Simulation summary

wurtzite AlN (P6$_3$mc), molybdenum substitutional on aluminum, charge 0, spin 1/2, about Cs symmetry, nucleus: Al with 4 N at 1.87 to 1.89 Å, 3.19 Å from the atom with the most spin, mean of 2 alike by DD-PBE0 on HSE06 geometries (remark: the ground state is unsure; the isotropic part lacks core polarization) -> isotropic ²⁷Al hyperfine coupling a 3.39 MHz, axial ²⁷Al hyperfine coupling b (A∥ = a + 2b) 0.53 MHz
α-Al$_2$O$_3$, nickel interstitial defect, charge +2, spin 1, about S6 symmetry, nucleus: Al with 6 O at 1.82 to 1.98 Å and 1 Ni at 2.24 Å, 2.24 Å from the atom with the most spin, mean of 2 alike by PBEsol on HSE06 geometries (remark: the isotropic part lacks core polarization) -> isotropic ²⁷Al hyperfine coupling a -5.92 MHz, axial ²⁷Al hyperfine coupling b (A∥ = a + 2b) 0.98 MHz